Computed values

| crystal | symmetry | case | theory | remark | quadrupole coupling eQVzz/h of ¹⁷O [MHz] | net spin on the atom (in its Voronoi cell) [electrons] |
|---|---|---|---|---|---|---|
| o-HfO2 | Pca21 | defect pair of a N atom occupying an O lattice site and a Sc atom occupying a Hf lattice site, charge +3, spin 1/2, on the O site with 3 Hf at a mean 2.10 Å, about C1 symmetry, nucleus: O with 1 N at 1.34 Å, 1 Sc at 2.14 Å and 2 Hf at 2.36 to 2.81 Å, 1.34 Å from the atom with the most spin | r²SCAN on HSE06 geometries | the electron may be partly the host's own | -12.0 | 0.189 |